DFT results

β-MoB₂ in R3̄m
functional: r2SCAN+rVV10
heat of formation: -0.46 eV atom⁻¹
measured: MoB2 (hexagonal, P6/mmm): formation enthalpy = -96.3 kJ/mol, or -0.333 eV/atom (298 K)

inverse perovskite La₃InO
functional: r2SCAN+rVV10
heat of formation: -1.63 eV atom⁻¹

Zn₃Ta₂O₈ in C2/c
functional: DFT (r2SCAN)
heat of formation: -2.44 eV atom⁻¹

Ga₁₆PN₁₅ in P3m1
functional: r2SCANh
heat of formation: -0.59 eV atom⁻¹

Y₂SbTe in P4/mmm
functional: r2SCAN+rVV10
heat of formation: -1.52 eV atom⁻¹

Heusler Cu₂ZrAl in Fm3̄m
functional: r2SCAN+rVV10
heat of formation: -0.39 eV atom⁻¹

Zn₁₆SbS₁₅ in I4̄3m
functional: DFT (r2SCAN)
heat of formation: -0.87 eV atom⁻¹

Ca₁₅PdS₁₆ in Im3̄m
functional: DFT (r2SCAN)
heat of formation: -2.28 eV atom⁻¹

Zr2Ir2Cd in Immm
functional: DFT (r2SCAN)
heat of formation: -0.66 eV atom⁻¹

CaIr₂Ge₂ in I4/mmm
functional: r2SCAN+rVV10
heat of formation: -0.72 eV atom⁻¹

wurtzite AlN
functional: DFT (r2SCAN)
heat of formation: -1.64 eV atom⁻¹
measured: formation enthalpy = -318 kJ/mol (hexagonal, 298 K)

YGa₁₅N₁₆ in P3m1, spin-unpolarized
functional: r2SCANh
heat of formation: -0.69 eV atom⁻¹

zinc-blende GaAs
functional: DFT (r2SCAN)
heat of formation: -0.45 eV atom⁻¹
measured: formation enthalpy = -17 kcal/mol (298 K)

zinc-blende InP in F4̄3m
functional: HSE06+D3
heat of formation: -0.29 eV atom⁻¹
measured: formation enthalpy = -88.7 kJ/mol, or -0.46 eV/atom (298 K)

CaRhSn₂ in Cmcm
functional: r2SCAN+rVV10
heat of formation: -0.72 eV atom⁻¹

LaRhSn₂ in Cmcm
functional: r2SCAN+rVV10
heat of formation: -0.86 eV atom⁻¹

ThMg₂Sn₂ in P4/mmm
functional: DFT (r2SCAN)
heat of formation: -0.35 eV atom⁻¹

YCu26 in Fm-3m
functional: DFT (r2SCAN)
heat of formation: 0.04 eV atom⁻¹

orthorhombic OsB₂
functional: r2SCAN+rVV10
heat of formation: -0.23 eV atom⁻¹

Ti₃PbC in Pm3̄m, spin-unpolarized
functional: r2SCAN+rVV10
heat of formation: -0.53 eV atom⁻¹

Na₇Lu₈PdS₁₆ in C2/m
functional: hybrid DFT (HSE06)
heat of formation: -1.92 eV atom⁻¹

KTlO₂ in R3̄m
functional: DFT (r2SCAN)
heat of formation: -1.18 eV atom⁻¹

CeMg₂Si₂ in P4/mmm
functional: DFT (r2SCAN)
heat of formation: -0.48 eV atom⁻¹

ZrCu₂Zn in Fm3̄m
functional: r2SCAN+rVV10
heat of formation: -0.25 eV atom⁻¹

LiRhAl₂ in Fm3̄m
functional: r2SCAN+rVV10
heat of formation: -0.72 eV atom⁻¹

c-Si
functional: DFT (r2SCAN)
heat of formation: 0.00 eV atom⁻¹

Sc₃AlO in Pm3̄m
functional: r2SCAN+rVV10
heat of formation: -1.59 eV atom⁻¹

YSiI in P3̄m1
functional: r2SCAN+rVV10
heat of formation: -1.17 eV atom⁻¹

Ce2AsSe in P4/mmm
functional: r2SCAN+rVV10
heat of formation: -1.97 eV atom⁻¹